First-principles data

Calculations on initially bare Al(110), after adsorbing 8.9 O per nm² (0.90 nm² cell) with r2SCAN+rVV10 (remark: a rebuilt layer, which a real surface needn't reach; from a provisional projection) yield a mean O-Al ICOHP (added O bonded to 3 Al, with at least one of those over 0.6 Å above it) of -5.35 eV and a mean O-Al bond order ICOBI (added O bonded to 3 Al, with at least one of those over 0.6 Å above it) of 0.51.